DFT results

| Compound | Symmetry | Theory | Absorption of a small sphere in water (400 to 700 nm) [μm²/μm³] | Absorption of a small sphere in water (700 to 1350 nm) [μm²/μm³] |
|---|---|---|---|---|
| Ga4Cu3RuLa2 | P-4m2, tetragonal | DFT (r2SCAN) | 21 | 4.9 |
| Al3AgMg2 | R-3m, rhombohedral | DFT (r2SCAN) | 8.1 | 2.1 |
| Al2Ta | Cmcm, orthorhombic | DFT (r2SCAN) | 13 | 5.1 |
| CuZn | C2/m | DFT (r2SCAN) | 23 | 1.3 |
| Sr3RhC4 | C2/m | DFT (r2SCAN) | 15 | 8.9 |
| Ti4Mn3LaO12 | Im-3, cubic | r2SCAN+U | 6.0 | 1.7 |
| MgSi | Cmcm, orthorhombic | DFT (r2SCAN) | 7.1 | 8.2 |
| InPt6Hf | P4/mmm, tetragonal | DFT (r2SCAN) | 9.3 | 2.8 |
| SrYNi2P2 | P63/mmc | DFT (r2SCAN) | 27 | 7.7 |
| Rh3Ti2Hf | P4/mmm, tetragonal | DFT (r2SCAN) | 12 | 5.1 |
| Pt6InBi | P4/mmm | DFT (r2SCAN) | 8.9 | 2.1 |
| La2EuSi2 | P4/mbm | DFT (r2SCAN) | 17 | 5.1 |
| Nb3SrSe6 | P63/mcm, hexagonal | r2SCAN+rVV10 | 8.4 | 0.35 |
| AlCu6Sr | Immm, orthorhombic | DFT (r2SCAN) | 29 | 3.1 |
| Al3Ir2NiTi3 | P-62m, hexagonal | DFT (r2SCAN) | 11 | 2.8 |
| RhNi2ScB | P4/mmm, tetragonal | DFT (r2SCAN) | 14 | 4.6 |